1. SnGe4C (Cm): r2SCAN meta-GGA shortest center-to-vertex distance in the C coordination polyhedron 1.993 Å, distance from C to its farthest first-shell neighbor 2.211 Å
2. C9H6CrO3 (P21/m): HSE06+D3 shortest center-to-vertex distance in the C coordination polyhedron 1.079 Å, distance from C to its farthest first-shell neighbor 1.163 Å
3. C10H9BrClNO2 (P2_1, #4): HSE06+D3 shortest center-to-vertex distance in the C coordination polyhedron 1.081 Å, distance from C to its farthest first-shell neighbor 1.499 Å
4. C4H12Cl2PtS2 (P2_1/c, #14): HSE06+D3 shortest center-to-vertex distance in the C coordination polyhedron 1.087 Å, distance from C to its farthest first-shell neighbor 1.090 Å
5. C12H16CdN2O8 (C2/m, #12): r2SCAN+D3(BJ) shortest center-to-vertex distance in the C coordination polyhedron 1.081 Å, distance from C to its farthest first-shell neighbor 1.500 Å
6. C6H14N4O6 (P21/c): HSE06+D3 shortest center-to-vertex distance in the C coordination polyhedron 1.087 Å, distance from C to its farthest first-shell neighbor 1.336 Å
7. C7H13ClN2O5 (P2_1/c, #14): rVV10 shortest center-to-vertex distance in the C coordination polyhedron 1.090 Å, distance from C to its farthest first-shell neighbor 1.161 Å
8. CClF3 (Cmc2_1, #36), at p = 4.5 GPa: HSE06+D3 (remark: doubtful: two programs disagree under rVV10) shortest center-to-vertex distance in the C coordination polyhedron 1.331 Å, distance from C to its farthest first-shell neighbor 1.332 Å, relative volume change -23.81 %
9. Y2WMoSi2C (Cm, #8): r2SCAN meta-GGA shortest center-to-vertex distance in the C coordination polyhedron 1.996 Å, distance from C to its farthest first-shell neighbor 2.014 Å
10. C30H18 (P21/c): HSE06+D3 shortest center-to-vertex distance in the C coordination polyhedron 1.078 Å, distance from C to its farthest first-shell neighbor 1.458 Å